DFT results

## Ag6Mo2O7ClF3 in P3m1, #156
DFT-r2SCAN results
density of states effective mass for electrons: 0.87 m_0
effective density of states at the conduction band edge at 300 K: 2e+19 cm^-3
energy separation between the two lowest conduction bands: 0.51 eV
valence-band hole effective mass: 2.2 m_0
m_dh*: 3.7 m_0
effective density of states in the valence band at 300 K: 1.8e+20 cm^-3

## Ca2Ru7B8 in P42/m, #84
DFT-r2SCAN results
average volume of calcium atoms by Bader partitioning: 13.2 Å³
average volume of ruthenium atoms by Bader partitioning: 16.5 Å³
average volume of boron atoms by Bader partitioning: 8.0 Å³

## NiCoP2O7 in C2, #5
r²SCAN+U results
electron mass parallel to the c-axis: 14 m_0

## Mg(SCN)2·4H2O in P21/c
r²SCAN+rVV10 shifted to the HSE06 gap results
static refractive index n(0): 1.68
electronic part of the relative permittivity (ε_el): 2.81
real part of the complex refractive index at 589 nm: 1.71
double refraction at long wavelengths: 0.276
Δn(589 nm): 0.304
Abbe value: 30

## Cr3VTe8 in P-1, #2
r²SCAN+rVV10 results
electron occupation of the 5p subshell per tellurium atom: 4.3
centre of gravity of the occupied Te 5p states with respect to the Fermi energy: -2.55 eV

## rhombohedral BaCN2
DFT-HSE06 results
calculated band gap: 3.28 eV

## La4AgZn in P4/mmm, #123
DFT-r2SCAN results
La 5d PDOS at E_F (states/eV/La atom): 0.93
La 4f PDOS at E_F (states/eV/La atom): 0.10
Ag 4d PDOS at E_F (states/eV/Ag atom): 0.071
Zn 3d PDOS at E_F (states/eV/Zn atom): 0.013

## C36H34O2 in P-1, #2
r²SCAN+rVV10 results
m_e*: 3.30 m_0

## CsAl(SO4)2 in P-3m1, #164
DFT-r2SCAN results
principal EFG component V_zz at the Cs site: 3.97 ×10²¹ V/m²
quadrupole asymmetry parameter for cesium: 0.00
Cs NQCC (absolute value): 0.329 MHz
maximum cesium nuclear quadrupole resonance (NQR) frequency: 0.071 MHz
principal EFG component V_zz at the Al site: 0.43 ×10²¹ V/m²
quadrupole asymmetry parameter for aluminum: 0.00

## Rh2Zn in C2/m, #12
DFT-r2SCAN results
volume: 13.6 Å³ per atom

## ScZrPt4Ga2 in P-6m2
DFT-r2SCAN results
R(450 nm): 48 %
R(550 nm): 37 %
R(633 nm): 45 %
R(650 nm): 46 %

## KLi2Bi3S6 in C2/m
DFT-r2SCAN results
calculated lowest direct bandgap including spin-orbit interaction: 1.28 eV

## La12Ni5Al in Immm, #71
DFT-r2SCAN results
minimum Ni–Ni interatomic distance: 2.69 angstrom
minimum lanthanum–nickel bond distance d_min: 2.77 angstrom
minimum lanthanum–aluminum bond distance d_min: 3.51 angstrom

## C8H20BNaO4 in P21212
r²SCAN+rVV10 results
formation energy per atom: -0.53 eV per atom

## Fe3ZnAl4 in P4/mmm, #123
DFT-r2SCAN results
Fermi-level density of states: 0.45 per eV per atom

## Hf2CSb in R-3m, #166
DFT-r2SCAN results
CIE L*: 77
CIE a*: -4
color parameter b*: 9
C*: 10

## GeBSe4 in I41/a, #88
r²SCAN+rVV10 results
Ge 4s PDOS at E_F (states/eV/Ge atom): 0.002
Ge 4p PDOS at E_F (states/eV/Ge atom): 0.011
B 2p PDOS at E_F (states/eV/B atom): 0.006
Se 4p PDOS at E_F (states/eV/Se atom): 0.58

## AgSbSe in Pnma
r²SCAN+rVV10 results
calculated direct band gap deformation potential ∂E_g,dir/∂ln V: -0.23 eV
bulk modulus: 46.6 GPa

## YZrNi2P2 in P63/mmc, #194
DFT-r2SCAN results
average volume of yttrium atoms by Bader partitioning: 14.5 Å³
average volume of zirconium atoms by Bader partitioning: 12.9 Å³
average volume of nickel atoms by Bader partitioning: 14.0 Å³
average volume of phosphorus atoms by Bader partitioning: 19.5 Å³

## LiHgRhF6 in P-31c, #163
DFT-r2SCAN results
non-SOC r2SCAN band gap: 1.90 eV

## BaIrB in P4/nmm, #129
r²SCAN+rVV10 results
minimum iridium–boron bond distance d_min: 2.13 angstrom
minimum barium–iridium bond distance d_min: 3.38 angstrom

## Mn5Co6Ga in Cmmm, #65
DFT-r2SCAN results
mean Bader effective charge Q_B of Mn: 0.49 e
mean Bader effective charge Q_B of Co: -0.44 e
mean Bader effective charge Q_B of Ga: 0.21 e

## Hf3Mn2Zn in P4/mmm, #123
DFT-r2SCAN results
wavelength at the reflectance minimum: 500 nm
reflectance at the dip: 41 %

## MgIr4Si6 in I-42m, #121
DFT-HSE06 results
calculated band gap: 0.00 eV